Calculated properties

- 4H-carborundum, mercury-on-silicon substitution, 4H polytype, charge +1, spin 3/2, on the hexagonal site of Si, about C3v symmetry, nucleus: Hg with 4 C at 2.18 to 2.19 Å, part of the defect, 2.18 Å from the atom with the most spin: HSE06 (remark: the isotropic part lacks core polarization) Fermi contact hyperfine coupling of ¹⁹⁹Hg -1130 MHz, anisotropic ¹⁹⁹Hg hyperfine constant b (A∥ = a + 2b) 1.15 MHz
- monoclinic hafnium(IV) oxide, mercury-on-hafnium substitution, charge -3, spin 1/2, about C1 symmetry, nucleus: Hg with 6 O at 2.28 to 2.59 Å, part of the defect and with the most spin: DD-PBE0 on HSE06 geometries (remark: this charge is never the stable one; the isotropic part lacks core polarization) Fermi contact hyperfine coupling of ¹⁹⁹Hg 31513 MHz, anisotropic ¹⁹⁹Hg hyperfine constant b (A∥ = a + 2b) 13.1 MHz